First-principles data

scalar-relativistic PBE0 gives an isolated Sb⁰–Tl⁰ atom pair (energies in the center-of-mass system, collision at zero impact parameter, lowest state found) (remark: not checked against measurements) a turning-point distance for a collision energy of 300 eV of 1.038 Å, a turning-point distance for a collision energy of 1000 eV of 0.777 Å and a turning-point distance for a collision energy of 3000 eV of 0.571 Å. scalar-relativistic Hartree-Fock predicts that an isolated Si⁰–P⁰ atom pair (energies in the center-of-mass system, collision at zero impact parameter, lowest state found) (remark: not checked against measurements) has a turning-point distance for a collision energy of 1000 eV of 0.4067 Å and a turning-point distance for a collision energy of 3000 eV of 0.2451 Å. scalar-relativistic ωB97M-V predicts that an isolated Be⁰–Cr⁰ atom pair (energies in the center-of-mass system, collision at zero impact parameter, lowest state found) (remark: not checked against measurements) has a turning-point distance for a collision energy of 1000 eV of 0.2865 Å and a turning-point distance for a collision energy of 3000 eV of 0.1685 Å. scalar-relativistic LDA gives an isolated pair of neutral Ta and Os atoms (lowest electronic state found, head-on collision, by centre-of-mass energy) (remark: not checked against measurements; lacks spin-orbit coupling, which matters here) a turning-point distance for a collision energy of 1 eV of 1.610 Å, a turning-point distance for a collision energy of 3 eV of 1.580 Å, a turning-point distance for a collision energy of 10 eV of 1.506 Å, a turning-point distance for a collision energy of 30 eV of 1.378 Å and a turning-point distance for a collision energy of 100 eV of 1.181 Å. scalar-relativistic PBE0 gives an isolated Fe⁰–Rh⁰ atom pair (energies in the center-of-mass system, collision at zero impact parameter, lowest state found) (remark: not checked against measurements) a turning-point distance for a collision energy of 1000 eV of 0.601 Å and a turning-point distance for a collision energy of 3000 eV of 0.4238 Å. scalar-relativistic MP2 gives an isolated pair of neutral Ti and W atoms (lowest electronic state found, head-on collision, by centre-of-mass energy) (remark: not checked against measurements) a turning-point distance for a collision energy of 300 eV of 0.833 Å, a turning-point distance for a collision energy of 1000 eV of 0.620 Å and a turning-point distance for a collision energy of 3000 eV of 0.4447 Å. scalar-relativistic r2SCAN predicts that an isolated Ru⁰–Cd⁰ atom pair (energies in the center-of-mass system, collision at zero impact parameter, lowest state found) (remark: not checked against measurements) has a turning-point distance for a collision energy of 1000 eV of 0.700 Å and a turning-point distance for a collision energy of 3000 eV of 0.502 Å. scalar-relativistic PBE0 predicts that an isolated Ag⁰–Pt⁰ atom pair (energies in the center-of-mass system, collision at zero impact parameter, lowest state found) (remark: not checked against measurements) has a turning-point distance for a collision energy of 300 eV of 0.984 Å, a turning-point distance for a collision energy of 1000 eV of 0.744 Å and a turning-point distance for a collision energy of 3000 eV of 0.548 Å. scalar-relativistic LDA gives an isolated Al⁰–In⁰ atom pair (energies in the center-of-mass system, collision at zero impact parameter, lowest state found) (remark: not checked against measurements) a turning-point distance for a collision energy of 1 eV of 1.915 Å, a turning-point distance for a collision energy of 3 eV of 1.791 Å, a turning-point distance for a collision energy of 10 eV of 1.558 Å, a turning-point distance for a collision energy of 30 eV of 1.290 Å, a turning-point distance for a collision energy of 100 eV of 1.010 Å and a turning-point distance for a collision energy of 300 eV of 0.777 Å. scalar-relativistic ωB97M-V predicts that an isolated Zn⁰–Pd⁰ atom pair (energies in the center-of-mass system, collision at zero impact parameter, lowest state found) (remark: not checked against measurements) has a turning-point distance for a collision energy of 1000 eV of 0.615 Å and a turning-point distance for a collision energy of 3000 eV of 0.4452 Å. scalar-relativistic LDA gives an isolated Li⁰–Sr⁰ atom pair (energies in the center-of-mass system, collision at zero impact parameter, lowest state found) (remark: not checked against measurements) a turning-point distance for a collision energy of 1 eV of 2.275 Å, a turning-point distance for a collision energy of 3 eV of 1.797 Å, a turning-point distance for a collision energy of 10 eV of 1.353 Å, a turning-point distance for a collision energy of 30 eV of 1.042 Å, a turning-point distance for a collision energy of 100 eV of 0.725 Å and a turning-point distance for a collision energy of 300 eV of 0.4978 Å. scalar-relativistic CCSD(T) gives an isolated pair of neutral Zn and Se atoms (lowest electronic state found, head-on collision, by centre-of-mass energy) (remark: not checked against measurements) a turning-point distance for a collision energy of 1000 eV of 0.582 Å and a turning-point distance for a collision energy of 3000 eV of 0.4046 Å.